Computed values

RbKPtP2 in Cmcm, #63 was studied in r2SCAN+rVV10, where its magnitude of the K quadrupole coupling constant equals 3.67 MHz, its highest zero-field quadrupole resonance frequency of the K nuclei equals 2.04 MHz, its electric field gradient (EFG) V_zz at phosphorus nuclei equals 3.97 ×10²¹ V/m² and its asymmetry parameter η of the P EFG tensor equals 0.50.
Within r2SCAN+rVV10, AgGaIBr3 in P1, #1 is found to have an electric field gradient (EFG) V_zz at silver nuclei of -2.17 ×10²¹ V/m², an asymmetry parameter η of the Ag EFG tensor of 0.32, an electric field gradient (EFG) V_zz at gallium nuclei of 0.79 ×10²¹ V/m², an asymmetry parameter η of the Ga EFG tensor of 0.23, a magnitude of the Ga quadrupole coupling constant of 3.27 MHz and a highest zero-field quadrupole resonance frequency of the Ga nuclei of 1.65 MHz.
In4SnSe7 in Pmn21 was studied in r2SCAN+rVV10, where its electric field gradient (EFG) V_zz at tin nuclei equals -13.8 ×10²¹ V/m² and its asymmetry parameter η of the Sn EFG tensor equals 0.48.
Within r2SCAN+rVV10 shifted to the HSE06 gap, MgScInI6 in P312, #149 is found to have a refractive index for 589 nm light polarised normal to the c axis of 2.40 and a refractive index n_c at 589 nm of 2.44.
Within DFT (r2SCAN), Nb5Ru in Cmmm, #65 is found to have a shortest Nb–Ru bond length of 2.76 Å and a shortest Nb–Nb distance of 2.79 Å.
cesium manganese chloride (CsMnCl3) in R-3m, #166 was studied in r2SCAN+U+rVV10 shifted to the HSE06 gap, where its refractive index for 589 nm light polarised normal to the c axis equals 1.77 and its refractive index n_c at 589 nm equals 1.78. When it is measured, the refractive index is 1.6971 (I, at 579.1 nm, in the basal plane) and the refractive index is 1.7279 (I, at 546.1 nm, along c).
Pd2Cu3Au3 in Immm, #71 was studied in DFT (r2SCAN), where its atomic volume equals 14.7 Å³/atom.
Within DFT (r2SCAN), Y2Zn2Sn in Cmmm, #65 is found to have a 4d orbital population per Y atom (occupied states) of 2.4, an yttrium 4d band centre (filled states only, Fermi level at zero) of -1.92 eV, a 3d orbital population per Zn atom (occupied states) of 9.9, a zinc 3d band centre (filled states only, Fermi level at zero) of -7.40 eV, a 5s orbital population per Sn atom (occupied states) of 1.4 and a tin 5s band centre (filled states only, Fermi level at zero) of -7.63 eV.
Within DFT (r2SCAN), La3AgZn3 in Imm2, #44 is found to have an average partial charge on lanthanum by Bader partitioning of 1.13 e, an average partial charge on silver by Bader partitioning of -0.92 e and an average partial charge on zinc by Bader partitioning of -0.83 e.
Within hybrid DFT (HSE06), RhAsP in P2_1, #4 is found to have a computed minimum vertical gap between the valence and conduction bands of 0.93 eV and a bandgap calculated with spin–orbit coupling (SOC) of 0.86 eV.
lanthanum titanium trioxide (LaTiO3) in R-3c, #167 was studied in r2SCAN+U, where its computed minimum vertical gap between the valence and conduction bands equals 1.57 eV. Experiment gives LaTiO3 (orthorhombic perovskite, Pbnm, Pnma) a band gap of 0.2 eV.
Within DFT (r2SCAN), TmCr2Si2 in I4/mmm is found to have an imaginary part of the dielectric constant due to interband transitions at 0.5 eV of 8.1, an imaginary part of the dielectric constant due to interband transitions at 0.75 eV of 28, an imaginary part of the dielectric constant due to interband transitions at 1 eV of 25, an imaginary part of the dielectric constant due to interband transitions at 1.25 eV of 18, an imaginary part of the dielectric constant due to interband transitions at 1.5 eV of 12 and an imaginary part of the dielectric constant due to interband transitions at 2 eV of 28.